First-principles data

| compound | symmetry | functional | remark | enthalpy of formation [eV per atom] |
|---|---|---|---|---|
| BaZrSn2O7 (barium zirconium tin oxide) | #5 | DFT-PBEsol | - | -2.33 |
| Tl2PdF3Br | #38 | WC | - | -1.36 |
| ScTa2Ga4 intermetallic | #139 | DFT-PBEsol | - | -0.41 |
| MoCo4Pt intermetallic | #216 | DFT-r2SCAN | doubtful | -0.02 |
| ScAlSi2 (scandium aluminum silicide) | #164 | DFT-PBEsol | - | -0.39 |
| AgCuIn2Te4 (silver copper indium telluride) | #121 | PET-OMat-S+D3(BJ) (machine-learned potential) | - | -0.19 |
| Fe4Al intermetallic | #87 | WC | doubtful: it includes the strain energy of another functional's geometry | -0.10 |
| CaBNO5 | #152 | SevenNet-l3i5 (machine-learned potential) | - | -1.58 |
| Ag8In3Sn | R3m | DFT-r2SCAN | - | 0.06 |
| Hg2CdO3 (mercury cadmium oxide) | #36 | SevenNet-l3i5 (machine-learned potential) | - | -0.46 |
| Hf2ZrTiO8 (hafnium zirconium titanium oxide) | #111 | DFT (LDA) | doubtful: it includes the strain energy of another functional's geometry | -3.75 |
| URhP2 (uranium rhodium phosphide) | #129 | DFT-PBEsol | - | -0.85 |